DFT results

We ran PBEsol on a neutral vacant palladium site (next to 2 Ca, 8 Pd and 2 Y) in CaYPd₆ (P4/mmm) (32-atom cell) and found that its near-Fermi-level density of states (DOS, window half-width ≈ 0.4 eV) is 0.715 states/eV per atom. When arsenic substituting for germanium in ScZnGe (P6₃/mmc) (1 in 12) is calculated with SOGGA, the near-Fermi-level density of states (DOS, window half-width ≈ 0.4 eV) is 0.279 states/eV per atom. We ran WC on germanium substituting for silicon (9-fold site) in Sc₂ZrNi₄Si₄ (Immm) (25% Ge) and found that its near-Fermi-level density of states (DOS, window half-width ≈ 0.4 eV) is 0.518 states/eV per atom. When Y₆Ag₆Al₁₅Ge (P1) is calculated with r2SCAN, the near-Fermi-level density of states (DOS, window half-width ≈ 0.4 eV) is 0.361 states/eV per atom. When a (010)-oriented surface of Ta₃W₂C₅ (Immm) (8.8 Å film) is calculated with r²SCAN+SOC, the vacuum work function is 3.8 eV. When a (010)-oriented surface of Mg₂Y₃Au₃In (Amm2) (19.5 Å film) is calculated with HSE06, the vacuum work function is 3.5 eV. We ran PBEsol on a (100)-oriented surface of Ti₄TaN₄ (I4/m) (13.3 Å film) and found that its near-Fermi-level density of states (DOS, window half-width ≈ 0.2 eV) is 0.520 states/eV per atom. We ran rVV10 on an isolated sheet of InSbS (C2/m) (1 layer) and found that its CBM effective mass is 0.24 mₑ.